Calculated properties

LAK on r2SCAN geometries run on amorphous InGaZnO4 with a low mass density of 4.75 g cm⁻³, In atom (neighbours O at 2.11, 2.12, 2.14, 2.14 and 2.36 Å; nearest metal Ga at 3.03 Å; 5.39 Å from the defect) at an O vacancy holding one H (charge 0; as H on metal; the missing O was bonded to 1 In, 1 Ga and 1 Zn; nearest metals Zn at 1.7 Å, Ga at 1.9 Å, In at 2.8 Å, Ga at 3.2 Å and Zn at 3.7 Å) (remark: a learned potential made the glass; it may ionize in a larger cell; this form is never the stable one in HSE06) finished: l = 0 component of the spin population in the atom's PAW augmentation sphere = 0.012 electrons, atomic p spin population (PAW sphere) = 0.006 electrons, d component of the site-projected spin magnetisation (PAW sphere) = 0.001 electrons
HSE06 on r2SCAN geometries run on amorphous Ga-Zn oxide (Ga:Zn = 1:1), Ga atom (neighbours O at 1.83, 1.87, 1.89 and 1.91 Å; nearest metal Ga at 3.08 Å; 4.4 Å from the defect) at an O vacancy holding one H (charge 0; as H on metal; the missing O was bonded to 1 Ga and 3 Zn; nearest metals Zn at 1.7 Å, Zn at 2.0 Å, Ga at 2.2 Å, Zn at 2.7 Å and Ga at 3.3 Å) (remark: a learned potential made the glass; this form is never the stable one in HSE06) finished: l = 0 component of the spin population in the atom's PAW augmentation sphere = 0.001 electrons, atomic p spin population (PAW sphere) = 0.001 electrons, d component of the site-projected spin magnetisation (PAW sphere) = 0.000 electrons